Simulation summary

- LuOF (R3̄m): PBEsol+D3(BJ) calculated energy gap 5.14 eV
- SnSiC2 (P-4m2): LAK calculated energy gap 1.81 eV